Simulation summary

When a (011̄3)-oriented surface of CsLa₂SbTe₂ (space group P3̄m1) is calculated with r2SCAN+rVV10, the specific surface energy is 0.47 J/m². We ran r2SCAN on TiNi₄Ga₃ (space group R3̄m) and found that its ρ is 8.36 g/cc, its energy relative to competing phases is 39 meV per atom, its energy of cohesion is 4.42 eV atom⁻¹ and its electronic density of states at the Fermi level N(E_F) is 0.57 per eV per atom.